Calculated properties

PBEsol on HSE06 geometries predicts that the complex formed by a substitutional O atom and a substitutional S atom in diamond (carbon) (charge +1, spin 1/2, about Cs symmetry, nucleus: C with 4 C at 1.48 to 1.55 Å, 1.48 Å from the atom with the most spin, mean of 2 alike) has an A_iso(¹³C) of -20.4 MHz, a dipolar ¹³C hyperfine coupling constant T (A∥ = a_iso + 2T) of 1.43 MHz and an integrated spin magnetization in the atom's Voronoi volume of 0.008 electrons.